Calculated properties

GGA-PBE run on ScCoNi2 (R-3m) finished: length of lattice vector a = 5.263 Å, c-axis length = 19.28 Å